Computed values

Within DFT (r2SCAN), the (001) surface of Ca3Au9Sn2 (space group C2/m) (13.4 Å film) is found to have an average nearest-neighbor distance of 2.825 Å, a z$_{max}$ − z$_{min}$ of the slab's atomic positions of 11.88 Å and a smallest interatomic separation of 2.649 Å. Within hybrid DFT (HSE06), the (100) face of tetragonal Sr$_{2}$Zn$_{3}$As$_{2}$O$_{2}$ (space group No. 139) (6.1 Å thick) is found to have an average nearest-neighbor distance of 2.326 Å, a z$_{max}$ − z$_{min}$ of the slab's atomic positions of 4.565 Å and a smallest interatomic separation of 2.007 Å. The (101) face of tetragonal digallium pentatelluride (space group No. 87) (10.3 Å thick) was studied in hybrid DFT (HSE06), where its average nearest-neighbor distance equals 2.610 Å, its z$_{max}$ − z$_{min}$ of the slab's atomic positions equals 9.310 Å and its smallest interatomic separation equals 2.530 Å. A (010) surface slab of Sc$_{6}$Zn$_{5}$Sn (approx. thickness: 7 Å, orientation: {110} (parent cubic basis), substitution: Lu for outermost Sc) was studied in DFT (PBEsol), where its average nearest-neighbor distance equals 2.863 Å, its geometric thickness (center to center of the outermost atoms) equals 5.140 Å and its nearest-neighbour distance from a substitution site to the rest of the slab equals 2.885 Å. Within DFT (PBEsol), the (110) face of tetragonal VAu$_{3}$ (space group No. 129) (8.8 Å thick) is found to have an average nearest-neighbor distance of 2.660 Å, a z$_{max}$ − z$_{min}$ of the slab's atomic positions of 6.665 Å and a smallest interatomic separation of 2.387 Å. The (010) face of monoclinic Ta$_{2}$SnO$_{6}$ (space group No. 12) (3.8 Å thick) was studied in hybrid DFT (HSE06), where its average nearest-neighbor distance equals 1.887 Å, its z$_{max}$ − z$_{min}$ of the slab's atomic positions equals 2.315 Å and its smallest interatomic separation equals 1.837 Å. Within DFT (r2SCAN), the (100) surface of ThPt2 (space group I4/mmm) (6.2 Å film) is found to have an average nearest-neighbor distance of 2.821 Å, a z$_{max}$ − z$_{min}$ of the slab's atomic positions of 4.107 Å and a smallest interatomic separation of 2.754 Å. Within DFT (PBEsol), the (010) face of monoclinic Ag$_{5}$F$_{6}$ (space group No. 12) (14.6 Å thick) is found to have an average nearest-neighbor distance of 2.215 Å, a z$_{max}$ − z$_{min}$ of the slab's atomic positions of 13.02 Å and a smallest interatomic separation of 2.054 Å. Within DFT (r2SCAN), the (001) face of monoclinic Y$_{2}$Pt$_{2}$In$_{3}$ (space group No. 12) (20.3 Å thick) is found to have an average nearest-neighbor distance of 2.829 Å, a z$_{max}$ − z$_{min}$ of the slab's atomic positions of 19.67 Å and a smallest interatomic separation of 2.739 Å. Within DFT (r2SCAN), the (10$\bar{1}$0) face of rhombohedral MgYSc$_{2}$Zn$_{4}$ (space group No. 166) (6.8 Å thick) is found to have an average nearest-neighbor distance of 2.787 Å, a z$_{max}$ − z$_{min}$ of the slab's atomic positions of 5.583 Å and a smallest interatomic separation of 2.619 Å. Within DFT (r2SCAN), the (101) face of tetragonal Ta$_{2}$VMo$_{3}$ (space group No. 123) (9.0 Å thick) is found to have an average nearest-neighbor distance of 2.616 Å, a z$_{max}$ − z$_{min}$ of the slab's atomic positions of 7.691 Å and a smallest interatomic separation of 2.461 Å. Within hybrid DFT (HSE06), the (11$\bar{2}$0) face of trigonal Li$_{2}$BaCaP$_{2}$ (space group No. 164) (11.0 Å thick) is found to have an average nearest-neighbor distance of 2.683 Å, a z$_{max}$ − z$_{min}$ of the slab's atomic positions of 9.259 Å and a smallest interatomic separation of 2.438 Å. The (110) face of tetragonal Pd$_{3}$Se (space group No. 82) (14.3 Å thick) was studied in DFT (PBEsol), where its average nearest-neighbor distance equals 2.455 Å, its z$_{max}$ − z$_{min}$ of the slab's atomic positions equals 13.47 Å and its smallest interatomic separation equals 2.359 Å. A (101) film of FePt4Pd (about 11 Å thick, with Co for the outermost Pt) was studied in DFT (PBEsol), where its average nearest-neighbor distance equals 2.538 Å, its geometric thickness (center to center of the outermost atoms) equals 9.097 Å and its nearest-neighbour distance from a substitution site to the rest of the slab equals 2.418 Å. The (101) face of tetragonal Cs$_{2}$PoCl$_{2}$Br$_{4}$ (space group No. 139) (18.8 Å thick) was studied in hybrid DFT (HSE06), where its average nearest-neighbor distance equals 2.936 Å, its z$_{max}$ − z$_{min}$ of the slab's atomic positions equals 16.13 Å and its smallest interatomic separation equals 2.597 Å. The (100) face of tetragonal Fe$_{2}$PdNi (space group No. 139) (3.6 Å thick) was studied in DFT (PBEsol), where its average nearest-neighbor distance equals 2.451 Å, its z$_{max}$ − z$_{min}$ of the slab's atomic positions equals 2.420 Å and its smallest interatomic separation equals 2.435 Å. Within DFT (PBEsol), the (110) surface of HoPO4 (space group I41/amd) (4.9 Å film) is found to have an average nearest-neighbor distance of 1.668 Å, a z$_{max}$ − z$_{min}$ of the slab's atomic positions of 4.256 Å and a smallest interatomic separation of 1.533 Å. The (100) face of orthorhombic FrAuSe (space group No. 63) (10.9 Å thick) was studied in hybrid DFT (HSE06), where its average nearest-neighbor distance equals 2.850 Å, its z$_{max}$ − z$_{min}$ of the slab's atomic positions equals 7.419 Å and its smallest interatomic separation equals 2.433 Å. The (101) face of tetragonal Y$_{5}$Ru$_{4}$Ga (space group No. 123) (13.3 Å thick) was studied in DFT (r2SCAN), where its average nearest-neighbor distance equals 2.806 Å, its z$_{max}$ − z$_{min}$ of the slab's atomic positions equals 12.33 Å and its smallest interatomic separation equals 2.455 Å. Within DFT (r2SCAN), the (10$\bar{1}$0) face of hexagonal CoNiGe (space group No. 189) (5.7 Å thick) is found to have an average nearest-neighbor distance of 2.394 Å, a z$_{max}$ − z$_{min}$ of the slab's atomic positions of 4.060 Å and a smallest interatomic separation of 2.385 Å. Within hybrid DFT (HSE06), the (001) surface of aragonite CaCO3 (space group Pnma) (15.9 Å film) is found to have an average nearest-neighbor distance of 1.498 Å, a z$_{max}$ − z$_{min}$ of the slab's atomic positions of 14.74 Å and a smallest interatomic separation of 1.258 Å. Within DFT (r2SCAN), the (101) face of rutile-type tungsten dioxide (4.7 Å thick) is found to have an average nearest-neighbor distance of 1.906 Å, a z$_{max}$ − z$_{min}$ of the slab's atomic positions of 3.660 Å and a smallest interatomic separation of 1.874 Å. Within DFT (r2SCAN), the (001) face of monoclinic KHgSe (space group No. 12) (7.2 Å thick) is found to have an average nearest-neighbor distance of 2.940 Å, a z$_{max}$ − z$_{min}$ of the slab's atomic positions of 4.338 Å and a smallest interatomic separation of 2.759 Å. Within DFT (PBEsol), the (100) face of tetragonal UFeAs$_{2}$ (space group No. 129) (3.9 Å thick) (remark: doubtful) is found to have an average nearest-neighbor distance of 2.460 Å, a z$_{max}$ − z$_{min}$ of the slab's atomic positions of 3.224 Å and a smallest interatomic separation of 2.304 Å. Within DFT (PBEsol), the (11$\bar{2}$0) face of rhombohedral Ru$_{3}$Rh$_{3}$Co$_{2}$ (space group No. 166) (5.3 Å thick) is found to have an average nearest-neighbor distance of 2.450 Å, a z$_{max}$ − z$_{min}$ of the slab's atomic positions of 3.772 Å and a smallest interatomic separation of 2.374 Å. Within DFT (r2SCAN), the (10$\bar{1}$0) face of trigonal PdNi$_{2}$ (space group No. 164) (9.0 Å thick) is found to have an average nearest-neighbor distance of 2.457 Å, a z$_{max}$ − z$_{min}$ of the slab's atomic positions of 8.509 Å and a smallest interatomic separation of 2.376 Å. Within DFT (PBEsol), a (101) surface slab of WRh$_{3}$Al$_{2}$ (approximately 11 Å in thickness, {301}-oriented in the parent tetragonal frame, cobalt in place of the outermost aluminum) is found to have an average nearest-neighbor distance of 2.525 Å, a geometric thickness (center to center of the outermost atoms) of 10.19 Å and a nearest-neighbour distance from a substitution site to the rest of the slab of 2.494 Å. The (100) face of tetragonal MgSc$_{2}$Pt$_{2}$ (space group No. 127) (14.9 Å thick) was studied in DFT (r2SCAN), where its average nearest-neighbor distance equals 2.719 Å, its z$_{max}$ − z$_{min}$ of the slab's atomic positions equals 13.49 Å and its smallest interatomic separation equals 2.658 Å. The (010) face of orthorhombic Ge$_{3}$O$_{4}$ (space group No. 55) (16.7 Å thick) was studied in hybrid DFT (HSE06), where its average nearest-neighbor distance equals 1.907 Å, its z$_{max}$ − z$_{min}$ of the slab's atomic positions equals 15.25 Å and its smallest interatomic separation equals 1.796 Å. Within DFT (r2SCAN), the (010) surface of Ga3BNAs3 (space group Cm) (9.1 Å film) is found to have an average nearest-neighbor distance of 2.010 Å, a z$_{max}$ − z$_{min}$ of the slab's atomic positions of 8.416 Å and a smallest interatomic separation of 1.397 Å. A (110) film of MnNi3Ga (about 8 Å thick (on the ordered crystal's own axes), with Pd for the outermost Ni) was studied in DFT (PBEsol), where its average nearest-neighbor distance equals 2.430 Å, its geometric thickness (center to center of the outermost atoms) equals 7.416 Å and its nearest-neighbour distance from a substitution site to the rest of the slab equals 2.464 Å. Within hybrid DFT (HSE06), the (010) face of monoclinic CdHgZn$_{3}$Te$_{5}$ (space group No. 8) (4.4 Å thick) is found to have an average nearest-neighbor distance of 2.621 Å, a z$_{max}$ − z$_{min}$ of the slab's atomic positions of 3.135 Å and a smallest interatomic separation of 2.575 Å.